First-principles data

compound & space group & method & mean distance from the Pd site to its 14 nearest neighbours [Å] \\
\hline
Ta$_{5}$Pd & C2/m, no. 12 & DFT (r2SCAN) & 3.024 \\